crystal	case	method	remark	CBM depth below vacuum [eV]
SnZrS4	sheet, -1% in-plane uniaxial strain perpendicular to the shortest lattice vector	LDA	-	6.5
SnCdI4	sheet	SCAN	-	3.9
VReS4	sheet	HSE06	-	4.4
SnGeSeTe	sheet	rev-vdW-DF2	doubtful	3.5